Simulation summary

W2Re (space group Cmmm) by HSE06 hybrid DFT → lowest optical phonon at the zone centre (negative if imaginary) 63.31 cm⁻¹
Hf2RuCu (space group Fm-3m) by DFT (PBEsol) (remark: without LO-TO splitting) → top optical phonon 162 cm⁻¹
MgHg3S4 (space group C2/m) by r2SCAN meta-GGA → energy of formation -0.49 eV per atom
ScAgGa (space group P-6m2) by MACE-MPA-0 (machine-learned potential) → bulk modulus 79 GPa
HfSn2PtS8 (space group C2/m), +1.5% biaxial strain in the (100) plane by HSE06 hybrid DFT → longest distance from Sn to its first shell of neighbours 2.602 Å, strain normal to the (100) plane -1.273 %
Sc3In2GaN6 (space group P3m1) by r²SCAN+D3(BJ) → lowest optical phonon at the zone centre (negative if imaginary) 58.21 cm⁻¹, mean electronic relative permittivity 6.234, long-wavelength refractive index (mean over directions) 2.497
Ge6S5Se (space group C2/m) by HSE06 hybrid DFT (remark: doubtful: the gap is so narrow that the bands may be crossed or inverted) → calculated band gap 0.14 eV
La2Br4ICl (space group Amm2) by DFT-LDA (remark: doubtful: it relaxed to a cell whose proportions differ from the given one's by over 8%) → energy of mixing from LaBr2I and LaBr2Cl in the Cmcm structure 9.670 meV/atom, hole mass (harmonic mean over directions) 0.866 m_e, highest zone-centre vibration of the computed cell 212.6 cm⁻¹